First-principles data

amorphous InGaZnO$_{4}$ with 6.9 OH/nm², band of the skeletal bend at C bonded to three C and N (mixed with the skeletal bend at SiH2 bonded to N and O; the 3rd highest in wavenumber of 3 such; one mode per cell) at the reacting site before the step O-SiH2(NHtBu)* + H2O → O-SiH2(OH)* + tBuNH2 (earlier: SiH2(NHtBu)2 binds at O-H and loses NHtBu as tBuNH2), slab model with a cell area of 1.2 nm² by r2SCAN+rVV10 (remark: one small patch, and a learned potential made the glass) → weight of the assigned motion in the band 28 %